Calculated properties

When AuPS4 (space group I-4) is calculated with HSE03 (remark: doubtful: the step to a band edge, which was taken from another method's bands, may not hold here), the computed bandgap is 0.4 eV.
We ran MACE-MPA-0 (machine-learned potential) on CdHgSTe (space group R3m) and found that its incompressibility is 39 GPa.
When OsZrBa$_{3}$O$_{7}$ (space group I4mm) is calculated with DFT-HSE06, the computed bandgap is 0.0 eV.
When Mo4Se3Te5 (space group P3m1) is calculated with rev-vdW-DF2, the electron band mass is 0.59 m₀.